- YTaN in Cmcm: r²SCAN calculated energy gap 0.00 eV
- Li4Be3O5 in C2: HSE calculated energy gap 7.69 eV
- Ba4MnTi3B8O24 in R-3c: HSE calculated energy gap 3.44 eV
- Cs2SbH in I4mm: HSE calculated energy gap 1.72 eV